Simulation summary

DFT (r2SCAN) run on BaPdZnIn (R3m) finished: computed band gap = 0.00 eV
r²SCAN+rVV10 run on trigonal cerium palladium iodide (CePdI6) (P-31m) finished: field gradient Vzz (I) = 38.3 ×10²¹ V/m², field gradient's asymmetry (I) = 0.51, quadrupole coupling size (I) = 637 MHz, highest NQR line (I) = 183 MHz
DFT (r2SCAN) run on orthorhombic Sr3In5 intermetallic (Cmcm) finished: shear modulus = 25.2 GPa, Young's modulus = 61.7 GPa, Poisson ratio = 0.22, density = 5.54 g/cm³, hydrostatic bulk modulus = 37.1 GPa, universal anisotropy index = 0.09
r²SCAN+U run on monoclinic calcium aluminum molybdenum oxide (Ca2AlMoO5) (Cc) finished: mean Bader charge (Ca) = 1.58 e, mean Bader charge (Al) = 2.55 e, mean Bader charge (Mo) = 1.92 e, mean Bader charge (O) = -1.52 e
hybrid DFT (HSE06) run on Sr5FeMo4O15 (P1) finished: sizes of the largest moments within atomic spheres (Fe) = 3.94 μB, sizes of the largest moments within atomic spheres (Mo) = 0.95 μB, sizes of the largest moments within atomic spheres (O) = 0.13 μB
DFT (r2SCAN) run on tetragonal TiRhIrGa intermetallic (I-4m2) finished: elastic constant (C11) = 343 GPa, elastic constant (C12) = 182 GPa, elastic constant (C13) = 180 GPa, elastic constant (C33) = 345 GPa, elastic constant (C44) = 115 GPa, elastic constant (C66) = 164 GPa
r²SCAN+U run on monoclinic nickel vanadium oxide (Ni2V2O7) (P21/c) finished: electrons per atom (filled shells, Ni 3d) = 8.1, band centre from the valence band top (filled shells, Ni 3d) = -2.47 eV, electrons per atom (filled shells, V 3d) = 2.9, band centre from the valence band top (filled shells, V 3d) = -3.52 eV, electrons per atom (filled shells, O 2p) = 4.9, band centre from the valence band top (filled shells, O 2p) = -2.86 eV
DFT (r2SCAN) run on Ti2V4Si3C3 (C2/c) finished: wavelength (dip in reflectance) = 420 nm, reflectance (dip in reflectance) = 41 %